Simulation summary

We ran HSE06 on BaAg2GeSSe3 [P1] and found that its enthalpy of formation is -0.9 eV atom⁻¹.